DFT results

1. Sr2ErReO6 (space group Fm-3m): r²SCAN shortest Re–O bond length 1.95 Å, shortest Er–O bond length 2.16 Å, shortest Sr–O bond length 2.91 Å
2. Ta3NbC2As2 (space group P3m1): r²SCAN shortest Ta–C bond length 2.21 Å, shortest Nb–C bond length 2.24 Å, shortest Ta–As bond length 2.66 Å
3. Tl3NbSe2S2 (space group Fmm2): r2SCAN shifted to the HSE06 gap + SOC calculated absorption edge offset above E_g 0.34 eV, energy at which direct absorption first reaches 10 per micrometre 2.77 eV, direct contribution to the absorption coefficient at 589 nm 0.00 per μm, ideal PCE at 0.5 μm absorber thickness (direct transitions only) 13.1 %
4. Rb2KVS4 (space group Pmmn): r2SCAN+rVV10 a-axis hole mass m_h,a 0.53 m₀, hole effective mass along [010] 2.9 m₀, hole effective mass along the c axis 12 m₀
5. Rb2PbHgCl6 (space group R-3): r2SCAN+rVV10 energy separation between the two highest valence bands 0.92 eV
6. ordered Hf0.5Ti0.5As (space group P-6m2): r²SCAN color coordinate L* 73, redness (a*) 5, CIELAB b* 4, C* (CIELAB color) 6
7. SnNb3S6 (space group P6_3/mcm): r²SCAN average Sn Bader charge 1.20 e, average Nb Bader charge 1.60 e, average S Bader charge -1.00 e
8. Zr4Ta3 (space group P6/mmm): r²SCAN electric field gradient (EFG) V_zz at tantalum nuclei -16.4 ×10²¹ V/m², tantalum electric field gradient (EFG) asymmetry parameter 0.45, magnitude of e²qQ/h at the Ta site 1257 MHz, highest-frequency Ta NQR line 264 MHz
9. Co3Ni7 (space group Amm2): r²SCAN elastic modulus c11 299 GPa, elastic modulus c12 161 GPa, elastic modulus c13 187 GPa, elastic modulus c22 301 GPa, elastic modulus c23 183 GPa, elastic modulus c33 305 GPa
10. LaPt5Sn2 (space group Immm): r²SCAN color coordinate L* 80, redness (a*) -2, CIELAB b* 7, C* (CIELAB color) 7
11. CsIr2As2 (space group I4/mmm): r²SCAN ρ × λ (worst axis) 125 ×10⁻¹⁶ Ω m²
12. GeCPH6Cl3 (space group P1): r2SCAN + SOC hole-band spin splitting 6 meV, k-linear spin-splitting coefficient of the valence band 0.14 eV Å, spin splitting of the conduction band 86 meV